DFT results

| Compound | Space group | System | Theory | Remark | E_surf [J/m2] |
|---|---|---|---|---|---|
| monoclinic CdCu₂GeSTe₃ (010) | Cm, no. 8 | - | r2SCAN+rVV10 | - | 0.61 |
| pyrite-type PtSb2 | Pa-3 | (211) surface | r2SCAN meta-GGA | - | 1.11 |
| orthorhombic AsSe₄Tl₃ (021) | Pnma, no. 62 | - | r2SCAN meta-GGA | - | 0.17 |
| orthorhombic Au₄Ba₃Sn₄ (107) | Immm, no. 71 | - | r2SCAN meta-GGA | - | 0.60 |
| hexagonal NSi₃Ta₅ (213̄1) | P6₃/mcm, no. 193 | - | r2SCAN meta-GGA | - | 2.35 |
| monoclinic Cu₂GeS₃TeZn (001) | Cm, no. 8 | - | r2SCAN meta-GGA | may be polar | 0.86 |
| tetragonal Cd₅Se₈Tl₂ (301) | I4̄m2, no. 119 | - | r2SCAN+rVV10 | may be polar | 0.51 |
| monoclinic As₃SbTe₆ (103̄) | P2₁/m, no. 11 | - | r2SCAN+rVV10 | - | 0.21 |